Computed values

Crystal; Case; Method; Remark; ⁹⁵Mo nuclear quadrupole coupling constant [MHz]
monoclinic hafnium oxide; point defect Moᵢ, charge -3, spin 1/2, about C1 symmetry, nucleus: Mo with 4 O at 2.10 to 2.23 Å and 6 Hf at 2.55 to 2.75 Å, part of the defect and with the most spin; r2SCAN on HSE06 geometries; "not checked against measurements; this charge is never the stable one"; -7.89